DFT results

* Rh2CuSi in Fm-3m, No. 225, Cu-site Zn (Zn(Cu)), 1 of 8 replaced: optB88-vdW density of states within about 0.4 eV of the Fermi level 0.384 states/eV per atom
* Y4RuCu2Zn in R-3m, No. 166, Cu-site Fe (Fe(Cu)), 1 of 8 replaced: DFT-PBEsol density of states within about 0.4 eV of the Fermi level 0.691 states/eV per atom
* MnIrCoAl in F-43m, No. 216, neutral Al vacancy (V(Al)), cell size N_atoms = 32: DFT-HSE06 density of states within about 0.4 eV of the Fermi level 0.418 states/eV per atom, spin polarisation near the Fermi level -39.91 %, net spin moment of the cell 42.71 μB, largest spin moment on one atom 3.935 μB
* Zr4C2SbS in P-6m2, Sc substituting for Zr (site 1 of 2), 1 in 16: r²SCAN+rVV10+SOC density of states within about 0.4 eV of the Fermi level 0.373 states/eV per atom
* Ti3MoC4 in R-3m, No. 166, neutral Mo vacancy (V(Mo)), cell size N_atoms = 32: r²SCAN+SOC density of states within about 0.4 eV of the Fermi level 0.246 states/eV per atom
* orthorhombic WP2, W-site Pb (Pb(W)), 1 of 12 replaced: HSEsol density of states within about 0.4 eV of the Fermi level 0.193 states/eV per atom
* W2TiVO8 in Imm2, No. 44, neutral W vacancy (Vac(W)) (site 1 of 2), cell size N_atoms = 36: r²SCAN+D3(BJ) density of states within about 0.4 eV of the Fermi level 0.246 states/eV per atom, spin polarisation near the Fermi level 48.54 %, net spin moment of the cell 6.899 μB, largest spin moment on one atom 1.758 μB
* CoGaGe in Pnma, No. 62, Co-site Ir (Ir(Co)), 1 of 8 replaced: DFT-HSE06 density of states within about 0.4 eV of the Fermi level 0.323 states/eV per atom
* Zr3TaNb2N6 in P3m1, No. 156: DFT-PBEsol density of states within about 0.4 eV of the Fermi level 0.328 states/eV per atom
* CaSn2 in R-3m, No. 166: rMS-RPBEl density of states within about 0.4 eV of the Fermi level 0.206 states/eV per atom
* W4CoCuAl10 in P4/mmm, No. 123, W-site Mo (Mo(W)) (next to 8 Al and 4 Co), doped with 25% molybdenum: PBEsol+SOC density of states within about 0.4 eV of the Fermi level 0.383 states/eV per atom, net spin moment of the cell 1.579 μB, largest spin moment on one atom 1.277 μB, largest orbital moment on one atom, in size 0.051 μB
* WPO5 in C2/c, No. 15, P-site Sb (Sb(P)), 1 of 4 replaced: r²SCAN+SOC (remark: doubtful: the average over energy may be far from the value at the Fermi level itself, and can even change the other way) density of states within about 0.4 eV of the Fermi level 0.252 states/eV per atom
* HfVS2Se2, neutral S vacancy (Vac(S)) (next to 1 Hf and 2 V) in a sheet, cell size N_atoms = 36: DFT-HSE06 density of states within about 0.4 eV of the Fermi level 0.039 states/eV per atom, spin polarisation near the Fermi level 75.82 %, net spin moment of the cell 8 μB, largest spin moment on one atom 1.485 μB
* Pt5S5Se4Te in P3m1: GFN1-xTB (tight binding) density of states within about 0.4 eV of the Fermi level 0.274 states/eV per atom
* ZrV3Mo2Ge4 in Amm2: DFT-r2SCAN density of states within about 0.4 eV of the Fermi level 0.751 states/eV per atom, shear modulus (Hill average) 90.68 GPa, Young's modulus (Hill average) 232.7 GPa, energy of mixing from V2MoGe2 and Zr2MoGe2 in the P4/mbm structure 50.49 meV/atom, Poisson's ratio (Hill average) 0.283, longitudinal speed of sound in a polycrystal 6.165 km/s
* ScNbSi in P4/nmm: r²SCAN-L density of states within about 0.4 eV of the Fermi level 0.762 states/eV per atom
* PdSn6Bi2 in P31m, No. 157, neutral Bi self-interstitial (Bi(i)), cell size N_atoms = 27: OFR2 density of states within about 0.4 eV of the Fermi level 0.474 states/eV per atom
* Ru2Al3 in I4/mmm, V substituting for Ru, 1 in 10: r²SCAN-L density of states within about 0.4 eV of the Fermi level 0.304 states/eV per atom, spin polarisation near the Fermi level 7.45 %, net spin moment of the cell 1.327 μB, largest spin moment on one atom 1.156 μB
* orthorhombic RuB2, B-site Al (Al(B)), 1 of 16 replaced: rev-vdW-DF2 density of states within about 0.4 eV of the Fermi level 0.275 states/eV per atom
* TiVAl2 in P4/mmm, No. 123, Ti-site Nb (Nb(Ti)), 1 of 9 replaced: HSE12s density of states within about 0.4 eV of the Fermi level 0.445 states/eV per atom
* Ta11TiAl3C9 in Cm, No. 8, middle one of the dopant pairs: DFT-HSE06 density of states within about 0.4 eV of the Fermi level 0.237 states/eV per atom
* NbPt in Pmma: DFT (LDA) density of states within about 0.4 eV of the Fermi level 0.832 states/eV per atom
* ScZrSi in P-62m, No. 189: OFR2 density of states within about 0.4 eV of the Fermi level 1.046 states/eV per atom
* CrAu3 in I4/mmm, No. 139, neutral Au vacancy (V(Au)) (site 2 of 2), cell size N_atoms = 32: r²SCAN+rVV10 density of states within about 0.4 eV of the Fermi level 0.288 states/eV per atom, net spin moment of the cell 0.000 μB, largest spin moment on one atom 3.929 μB